Calculated properties

At the PBEsol+SOC level, WRuCu2 (I-4m2) shows a density of states within about 0.2 eV of the Fermi energy of 0.483 states/eV per atom.
According to rMS-RPBEl, NaRhBr6 (R-3, rhombohedral) has a density of states within about 0.2 eV of the Fermi energy of 1.240 states/eV per atom.
At the DFT-LDA level, Zr3PtS4Se2Te2 (P1, triclinic) shows a formation energy from the elements of -1.12 eV/atom.
At the r2SCAN+rVV10 level, K2Ca2IBr5 (P1) shows a volume of 36.5 Å3/atom.